Task: estimate the harmonic transition-state theory on r2SCAN+rVV10//rev-vdW-DF2 result for the surface reaction CH2CHCCH(ads) + O(ads) → CHCHCCH(ads) + OH(ads) on Mo(110) (remark: the same calculation in rev-vdW-DF2 missed its lab check on barriers).
Answer: log10 of the site-normalized forward rate constant in s⁻¹ at unit coverages, 200 °C -1.7, log10 of the site-normalized forward rate constant in s⁻¹ at unit coverages, 300 °C 0.8, log10 of the site-normalized forward rate constant in s⁻¹ at unit coverages, 400 °C 2.6 and log10 of the reverse rate constant in s⁻¹ at 300 °C, per site at unit coverages 7.5

Q: What does harmonic transition-state theory on rev-vdW-DF2 give for the surface reaction CH2C(C)C(ads) + O(ads) → CHC(C)C(ads) + OH(ads) on Ru(10-15) (remark: this method missed its lab check on barriers)?
A: The log10 of the site-normalized forward rate constant in s⁻¹ at unit coverages, 200 °C is -7.3, the log10 of the site-normalized forward rate constant in s⁻¹ at unit coverages, 300 °C is -3.8, the log10 of the site-normalized forward rate constant in s⁻¹ at unit coverages, 400 °C is -1.3 and the log10 of the reverse rate constant in s⁻¹ at 300 °C, per site at unit coverages is 4.2.

Task: estimate the harmonic transition-state theory on r2SCAN+rVV10//rev-vdW-DF2 result for the reaction (MeCp)* → cyclo[C(CH2)CHCHCHCH]* + H* on Rh(211) (remark: the same calculation in rev-vdW-DF2 missed its lab check on barriers; the slab's lower magnetic state isn't used).
Answer: base-10 logarithm of the forward reaction rate constant in s⁻¹ at 200 °C 10.4, base-10 logarithm of the forward reaction rate constant in s⁻¹ at 300 °C 10.7, base-10 logarithm of the forward reaction rate constant in s⁻¹ at 400 °C 11.0 and log10 of the reverse rate constant in s⁻¹ at 300 °C, per site at unit coverages 6.1